First-principles data

crystal & symmetry & case & measured & functional & result \\
\hline
anatase TiO2 & I41/amd & +2% biaxial strain in the (001) plane & unstrained TiO2 (anatase, I41/amd): electron mass 1 m_e (single crystal) & PBE & electron band mass 0.60 m₀ \\
rock-salt PbSe & - & - & a = 6.14 Å (rock salt, 298 K), density 8.3 g/cm³ (rock salt, 300 K) & PBEsol & lattice constant a 6.104 angstrom; D$_{calc}$ 8.359 g/cm3; mean nearest-neighbor separation 3.052 angstrom; average distance d$_{avg}$ from Pb to the 6 nearest atoms 3.052 angstrom \\